Task: estimate the DD-RSH-CAM result for a F-for-Se substitution in bismuth selenide BiSe<sub>2</sub> (No. 12) (on the 4i (0.31, 0, 0.38) site).
Answer: (0/+1) defect level above the top of the valence band 0.68 eV and donor ionization energy (0/+1) 0.00 eV

Task: estimate the r2SCAN+rVV10 result for a Cu(IO<sub>3</sub>)<sub>2</sub>(001) slab (No. 11) (terminated by 2 O over I, from the bulk band edges).
Answer: ionisation energy 5.88 eV

Q: What does r2SCAN with HSE06 band edges give for the S vacancy in copper magnesium gallium sulfide CuMg<sub>2</sub>GaS<sub>4</sub> (No. 121) (under the most favorable growth conditions for the defect)?
A: The E<sub>form</sub> (E<sub>F</sub> at midgap) is 2.29 eV.

Task: estimate the r2SCAN meta-GGA result for a randomly mixed alloy of Sc<sub>0.25</sub>Mg<sub>0.75</sub>B<sub>2</sub> (No. 191).
Answer: mean first-shell distance R for Sc–B pairs 2.50 Å and mean first-shell distance R for Mg–B pairs 2.51 Å

Q: What does r2SCAN meta-GGA give for the (001) surface of Sc3ZrO6 (P21/m) (ending in O over ScO)?
A: The directionally averaged tensile surface stress is -0.5 N/m.

Task: estimate the HSE06 hybrid DFT result for the (111) surface of NiMnSc2O6 (P21/c) (ending in 3 O over 2 O, from the bulk band edges).
Answer: ionisation energy 7.29 eV

Task: estimate the r2SCAN+rVV10 result for CaHAsO<sub>4</sub>·H<sub>2</sub>O (No. 60).
Answer: energy per unit area required to peel a layer from the bulk 27.0 meV Å⁻², energy of exfoliation 37 meV/atom, rigid-layer exfoliation energy 35.9 meV Å⁻² and monolayer IP 8.41 eV

Task: estimate the r2SCAN+rVV10 with HSE06 band edges result for S on the As site in InAsS<sub>3</sub> (No. 36).
Answer: zero-phonon line (ZPL) for electron capture at q = 0 1.00 eV, lattice reorganization energy λ (e⁻ capture, initial q = 0) 0.35 eV, average vibrational quantum for electron capture by a centre of charge 0 27 meV, Huang–Rhys factor (lower bound) for electron capture in the 0 charge state 12.6, classical barrier for nonradiative electron capture in the 0 charge state 0.31 eV and luminescence band maximum for radiative capture of an electron by the defect with charge 0 0.65 eV

Task: estimate the r2SCAN meta-GGA result for the (110) surface plane of zirconium sulfide Zr<sub>9</sub>S<sub>2</sub> (No. 141) (terminated by 2 Zr over 2 Zr and 2 Zr).
Answer: surface formation energy 1.83 J/m2

Task: estimate the r2SCAN meta-GGA result for the (001) surface plane of Mg-In-Sn compound Mg<sub>5</sub>In<sub>6</sub>Sn (No. 71) (terminated by MgIn<sub>2</sub> over Mg).
Answer: work function 3.96 eV

Q: What does r2SCAN meta-GGA give for the neutral N vacancy in ordered Ga<sub>0.25</sub>Al<sub>0.75</sub>N (No. 8) (Wyckoff position 2a at (0.44, 0, 0.76), N-rich limit)?
A: The unrelaxed defect formation energy is 5.48 eV and the change in total magnetic moment is 1 Bohr magnetons.

Task: estimate the RPA+ on r2SCAN's orbitals result for Li interstitial migration in ordered zinc-blende In<sub>0.5</sub>Ga<sub>0.5</sub>As (singly positive).
Answer: energy barrier for diffusion within the (0 0 1) plane 0.53 eV